First-principles data

4H-SiC (P63mc), phosphorus–beryllium defect pair (P(Si)–Be(Si)), 4H polytype, charge 0, spin 1/2, on the hexagonal site of Si and the quasi-cubic site of Si, about C1 symmetry, nucleus: Si with 4 C at 1.86 to 1.90 Å, 1.86 Å from the atom with the most spin, the 3rd highest in isotropic coupling's size of 3 such by PBEsol on HSE06 geometries (remark: the isotropic part lacks core polarization) → ²⁹Si Fermi contact term 16.6 MHz, anisotropic ²⁹Si hyperfine constant b (A∥ = a + 2b) -0.11 MHz
zincblende Si0.5Ge0.5, interstitial vanadium, an ordered alloy, charge +1, spin 2, about Td symmetry, nucleus: Si with 4 Ge at 2.40 Å, 4.62 Å from the atom with the most spin, mean of 12 alike by HSE06 (remark: the ground state is unsure; a mean over unlike nuclei or directions; the isotropic part lacks core polarization) → ²⁹Si Fermi contact term -2.48 MHz, anisotropic ²⁹Si hyperfine constant b (A∥ = a + 2b) -0.10 MHz
β-Si3N4 (P63/m), Ag on Si's site, charge -1, spin 1, about Cs symmetry, nucleus: Si with 4 N at 1.69 to 1.74 Å, 3.19 Å from the atom with the most spin, mean of 2 alike by HSE06 (remark: the isotropic part lacks core polarization) → ²⁹Si Fermi contact term 6.50 MHz, anisotropic ²⁹Si hyperfine constant b (A∥ = a + 2b) -0.82 MHz
Si, hydrogen–silver defect pair (H(i)–Ag(Si)), charge 0, spin 1, about C3v symmetry, nucleus: Si with 1 H at 1.49 Å and 3 Si at 2.33 Å, 4.29 Å from the atom with the most spin by HSE06 (remark: not fully relaxed; the isotropic part lacks core polarization) → ²⁹Si Fermi contact term 3.98 MHz, anisotropic ²⁹Si hyperfine constant b (A∥ = a + 2b) 0.28 MHz
N2 O1 Si2 (Cmc21), vanadium replacing silicon, charge -2, spin 3/2, about C1 symmetry, nucleus: Si with 1 O at 1.64 Å and 3 N at 1.65 to 1.76 Å, 3.28 Å from the atom with the most spin by r2SCAN on HSE06 geometries (remark: the isotropic part lacks core polarization) → ²⁹Si Fermi contact term -18.0 MHz, anisotropic ²⁹Si hyperfine constant b (A∥ = a + 2b) -0.67 MHz
ZrSiO4 (I41/amd), vacancy of O next to a vacancy of Si, charge -3, spin 1/2, about Cs symmetry, nucleus: Si with 4 O at 1.63 to 1.64 Å, 2.93 Å from the atom with the most spin by HSE06 (remark: the isotropic part lacks core polarization) → ²⁹Si Fermi contact term -39.6 MHz, anisotropic ²⁹Si hyperfine constant b (A∥ = a + 2b) -0.59 MHz
quartz (SiO2) (P3221), technetium replacing silicon (Tc(Si)), charge 0, spin 1/2, about C2 symmetry, nucleus: Si with 4 O at 1.61 to 1.62 Å, 3.16 Å from the atom with the most spin, mean of 2 alike by PBEsol on HSE06 geometries (remark: the ground state is unsure; the isotropic part lacks core polarization) → ²⁹Si Fermi contact term -23.5 MHz, anisotropic ²⁹Si hyperfine constant b (A∥ = a + 2b) -1.89 MHz